{"formula": "VPd5Si", "sg": "P4/mmm", "xc": "LDA+SOC", "electronic density of states near the Fermi level (within about 0.2 eV) [states/eV per atom]": 0.785, "maximum site-projected spin moment [μB]": 1.290, "maximum absolute m_orb over all atomic sites [μB]": 0.023}